compound & space group & case & functional & remark & result \\
\hline
CdCoF$_5$ & Immm, No. 71 & +1.2% [010]/[001] shear strain & HSE06 & doubtful: two programs disagree under PBEsol & net magnetization 0.57 μ_B/atom \\
MoReS$_4$ & P$\bar{3}$m1, No. 164 & - & r2SCAN+D3(BJ) & - & ΔH$_f$ -0.72 eV atom⁻¹ \\